Simulation summary

Calculations on Bi substituting for Si at the vacancy-type Frank partial dislocation in Si (silicon) (space group Fd-3m) (Burgers vector 1/3⟨111⟩, line along ⟨110⟩, fault plane (111), core structure: 5/7 ring, with every atom fourfold, one defect per 15.4 Å of line) with r²SCAN (remark: this method missed its lab check) yield a binding energy to the dislocation (positive = attractive) at a Fermi level 0.15 eV above the VBM of 0.76 eV and a binding energy to the dislocation (positive = attractive) at a Fermi level 0.54 eV above the VBM of 0.82 eV.

Calculations on tetragonal P42/nmc Hf0.5Zr0.5O2 with Ta substituting 12.5% of the cation sites and N substituting 6.25% of the anion sites (fully relaxed, single Hf14Zr14Ta4O60N4 SQS) with r2SCAN+rVV10 (remark: not checked against measurements; the tetragonal cell is distorted, and is tetragonal only on average; the atoms moved further after the cell was relaxed, which leaves some stress) yield a shortest pseudocubic lattice parameter of 5.059 Å, an intermediate pseudocubic lattice constant of 5.068 Å and a length of the longest pseudocubic cell edge of 5.208 Å.

With r2SCAN+rVV10, we obtain for a gain peak (mostly the antisymmetric C-H stretch of CH3 bonded to C) in the infrared difference spectrum (after less before, reacting groups only, field normal to the surface, 20 cm-1 line width) of the step EtSH → SEt* + H* (EtSH dissociates at a bond to H) on bare W(110) (1.1 nm² cell) (remark: such values missed their lab check in r2SCAN+rVV10; the product may have lower forms) an ω_harm of 3093 cm^-1.

With HISS + one-dimensional multiphonon theory with HSE06 coupling, we obtain for an oxygen vacancy defect next to a silicon-on-hafnium substitution in ordered Hf0.5Zr0.5O2 (space group Pc) (O position, neighbour shell 2 Hf + 1 Zr averaging 2.11 Å, spin moment 0 μB at q = 0, 1 μB at q = -1, metastable at q = 0) (remark: one vibration describes it poorly; near or past the s-wave limit, so it only shows fast capture; such values missed their lab check badly, and real capture can be far faster) a direct multiphonon electron capture cross-section at 300 K, charge state 0 of 1.3e-13 cm².

With r²SCAN, we obtain for Cl bound to the Si vacancy in IrSi (iridium monosilicide) (space group Pnma) (Cl adjacent to 6 Ir and 2 Si) a Cl LVM energy (lowest of 3 modes, fixed host) of 23 meV, an intermediate ħω of the three localized Cl modes in a rigid host lattice of 26 meV and a highest Cl vibrational frequency ħω in the rigid-lattice approximation of 26 meV.

Calculations on an O atom (neighbours Zn at 1.92 Å (which has 4 O), Zn at 1.97 Å (4 O), Zn at 1.99 Å (4 O), In at 2.22 Å (6 O); 3.55 Å from the defect) at an O vacancy (charge 0; the missing O was bonded to 4 Zn; nearest metals Zn at 1.6 Å, Zn at 1.7 Å, Zn at 1.8 Å, Zn at 2.4 Å and Zn at 3.4 Å) in amorphous In-Zn oxide (In:Zn = 1:2) (1 eV broadening, energy scale calibrated to ZnO's measured peak) with LAK with a full core hole on r2SCAN geometries (remark: such values missed their lab check; a learned potential made the glass) yield an onset energy of the oxygen K-edge NEXAFS spectrum at the 0.25 Mb level of 531.98 eV, a normalized first moment of the O K-edge XAS spectrum over 528–548 eV of 538.47 eV, an energy position of peak 1 of 3 in the O K-edge X-ray absorption near-edge structure of 533.8 eV, an energy position of oxygen K-edge XANES peak 2 of 3 of 535.9 eV and an O K-edge photoabsorption peak location (no. 3 of 3) of 538.3 eV.

Calculations on a tungsten vacancy defect next to a carbon-on-sulfur substitution in tungstenite (tungsten disulfide) (space group P63/mmc) (2H polytype, at the measured lattice, charge 0, C1 symmetry, local vibrational mode: the highest of 6) with r²SCAN yield a fractional contribution of the defect's carbon atom to the kinetic energy of the mode of 0.86, a fraction of the mode's kinetic energy on one S atom 1.80 Å from the defect C atom of 0.09, a fraction of the mode's kinetic energy on one S atom 1.81 Å from the defect C atom of 0.05 and an angle between the c axis and the displacement of the defect C atom of 43 degrees.

Calculations on an O atom (bonded to 3 In and 1 Zn; 3.10 Å from the defect) at an O vacancy (charge 0; the missing O was bonded to 2 In, 1 Ga and 1 Zn; nearest metals Ga at 1.6 Å, In at 1.9 Å, Zn at 2.3 Å, In at 2.7 Å and Ga at 3.0 Å) in amorphous indium gallium zinc oxide with an atomic ratio of In:Ga:Zn = 1:1:2 with LAK on r2SCAN geometries (remark: such values missed their lab check; a learned potential made the glass; includes a lasting rearrangement of the glass) yield a ¹⁷O quadrupole coupling C_Q (eQV_zz/h) of -2.85 MHz.

Calculations on the Ga_Si substitutional defect near the SiO2/GaN interface, polar-face model (a-SiO2/GaN(000-1) N-face, interface 2, 2.0 Å into the a-SiO2, site bonded to 1 N and 3 O) with TASK (remark: one site in one model; involves a charge at which the stack's own anions bond to each other; the same calculation in HSE06 missed its lab check) yield an effective correlation energy U for defect charge q = 0 of 1.20 eV.

With HSE06 on r2SCAN geometries, we obtain for a Zn atom (with a share of the trapped electrons; neighbours O at 1.96, 1.98 and 1.99 Å; nearest metal Zn at 2.34 Å; 4.86 Å from the defect) at interstitial H (charge -1; as a hydroxyl; nearest metals Zn at 2.3 Å, Zn at 2.3 Å, Zn at 2.6 Å, In at 2.6 Å and In at 2.6 Å) in amorphous ternary oxide containing indium and zinc in a mole ratio of 1 to 5 (remark: such values missed their lab check; a learned potential made the glass; metals trap two of the electrons, and in HSE06 such forms are almost never as stable as charge +1) a ⁶⁷Zn NMR quadrupolar coupling parameter C_Q of 9.7 MHz and a quadrupolar asymmetry of 0.89.

Calculations on the reaction MoH2Cp2* → MoHCp2* + H* on Si-terminated tetragonal MoSi2(112) precovered with 6.1 Cl per nm² (in-plane cell area 1.65 nm²) with harmonic transition-state theory on optB88-vdW//rev-vdW-DF2 (remark: the same calculation in rev-vdW-DF2 missed its lab check on clean surfaces' barriers; the surface itself rearranges; the layer rearranges into a higher form than its reference, and a lower one may exist; the search may have missed a lower arrangement of the layer; may include a further rebuilding of the surface; getting through the layer probably has a higher barrier; may be too fast, as any rise to the separated fragments isn't counted) yield a log10 γ (reaction probability per gas-phase collision with the surface, no blocking by the layer, 300 °C) of -0.6.

Calculations on the reaction Si-C + HCl → Si-Cl + H-C of one molecule with one Si-C bond in amorphous silicon oxycarbide with 9% C and no H (modelled as Si42C10O64) (at one 1.89 Å bond picked as typical, with the attacked Si bonded to 2 O and 2 C, and the leaving C to 4 Si at angles of 84°, 103° and 112° to the bond, in the product) with r2SCAN+rVV10 (remark: the glass is a bond-switching model; other bonds change too) yield a Bader charge on the attacked Si atom of 3.02 e, an AIM charge on the departing carbon atom of -2.01 e, a partial charge (Bader) on the molecule's Cl of -0.76 e and a Bader charge on the transferred H atom of 0.06 e.